Simulation summary

[ωB97M-V/SMD//B3LYP-D4 with 12 explicit outer waters] aqueous [Ce(C5H8NO2)(H2O)7]²⁺, tricapped trigonal prismatic, doublet, ligand bound by 1 amine N and 1 carboxyl O; ligand, in any protonation state: L-prolinate: intrinsic atomic orbital charge summed over the explicit outer waters = 0.45 e
[RPBE on r²SCAN geometries] Ni3Si (Pm-3m), vacancy-mediated migration of palladium, at a Ni lattice site with a paired Ni vacancy, rich limits bounded by the pure elements or by spontaneously forming vacancies, no competing compounds included (remark: the same calculation in r2SCAN missed its lab check; an upper bound; diffusion in real samples may be far faster): activation energy of diffusion with equilibrium vacancies, Ni-rich = 2.30 eV, activation energy of diffusion with equilibrium vacancies, Si-rich = 1.73 eV